Simulation summary

Calculations on the (11$\bar{2}$0) face of Al$_{3}$GaN$_{3}$As (P3m1, #156) (thickness t = 6.5 Å) with r2SCAN+D3(BJ)-ATM yield a calculated minimum direct band gap of 1.164 eV.